{"compound": "I-42d CuInSe2(110) on Fd-3m Ge(110)", "method": "r2SCAN+rVV10 with HSE06 band edges", "valence band offset (film relative to the substrate) [eV]": -0.814, "conduction band offset (film relative to the substrate) [eV]": -0.744, "experiment": "the interface of Ge with CuInSe2: valence band offset 0.48 eV (Ge's edge is the higher, amorphous Ge on fractured CuInSe2, photoemission), conduction band offset 0.25 eV (in size, amorphous Ge on fractured CuInSe2, staggered gaps, photoemission)"}
{"compound": "I41/a ZrGeO4(001) on F-43m BAs(100)", "method": "r2SCAN+rVV10 with HSE06 band edges", "valence band offset (film relative to the substrate) [eV]": -4.38}
{"compound": "Pm-3m TlBr(100) on R-3c Al2O3(0001)", "method": "r2SCAN+rVV10 with HSE06 band edges", "valence band offset (film relative to the substrate) [eV]": 2.24, "conduction band offset (film relative to the substrate) [eV]": -4.11}
{"compound": "F-43m ZnTe(110) on F-43m TiNiSn(110)", "method": "r2SCAN+rVV10 with HSE06 band edges", "valence band offset (film relative to the substrate) [eV]": -0.813, "conduction band offset (film relative to the substrate) [eV]": 0.625}
{"compound": "P-4m2 InGaP2(112) [zincblende (110)] on Imma NiFe2O4(100) [spinel (110)]", "method": "r2SCAN+rVV10 with HSE06 band edges", "valence band offset (film relative to the substrate) [eV]": 1.05, "conduction band offset (film relative to the substrate) [eV]": 0.314}
{"compound": "Pmc21 AlGaN2(100) [wurtzite (11-20)] on Pca21 HfO2(210)", "method": "r2SCAN+rVV10 with HSE06 band edges", "valence band offset (film relative to the substrate) [eV]": 1.30, "conduction band offset (film relative to the substrate) [eV]": -0.351}
{"compound": "Ibam Na3AgO2(011) on I-42d CuGaSe2(101), coincidence cell 2", "method": "r2SCAN+rVV10 with HSE06 band edges", "valence band offset (film relative to the substrate) [eV]": -0.911, "conduction band offset (film relative to the substrate) [eV]": 0.0195}
{"compound": "F-43m ZrCoBi(110) on I-42d CuInS2(110)", "method": "r2SCAN+rVV10 with HSE06 band edges", "valence band offset (film relative to the substrate) [eV]": 0.0545, "conduction band offset (film relative to the substrate) [eV]": 0.162}